First-principles data

1. Cu3Au-type PtNi₃: TPSS cell volume per atom 11.9 Å³/atom
2. monoclinic S1 Se1 V1 in Pm, monoclinic, nonmagnetic calculation: rev-vdW-DF2 cell volume per atom 18.0 Å³/atom